Simulation summary

Sc5SeS4 (Immm), -0.5% uniaxial strain along [100]
functional: DFT (r2SCAN)
lattice parameter a: 3.700 angstrom
b: 5.268 angstrom
cell parameter along the c axis: 18.64 angstrom
theoretical density: 3.947 g/cm3
nearest-neighbor distance averaged over all atoms: 2.596 angstrom
min. S–1NN distance: 2.566 angstrom